First-principles data

[transition-state theory on rev-vdW-DF2//r2SCAN+rVV10] methylated amorphous SiO2 with 2.8 × 10¹⁴ Si-CH3/cm² and 1.4 × 10¹⁴ OH/cm² (SiOCH model), bis(ethylcyclopentadienyl)ruthenium adsorbed on a full inhibitor layer of 1,3-diisopropylimidazol-2-ylidene (bound by IiPr + H* → C9H17N2*; 0.7 per nm²), 10 Pa gas pressure, 1.45 nm² cell (remark: not checked against measurements; one patch of a glass that a learned potential made; the slab may have a lower form; with estimated vibrations): log10 of the equilibrium fractional coverage by the intact molecule, ignoring reactions (250 °C) = -7.6